Computed values

## TaSe2 [P-6m2], Ga substituting for Ta (site 3 of 3), 1 in 12
BEEF-vdW results
substitution energy E_sub: 2.61 eV

## rocksalt indium(II) selenide, substitutional lutetium impurity at the indium site, 1 out of 16
r2SCAN results
remark: doubtful
substitution energy E_sub: -2.95 eV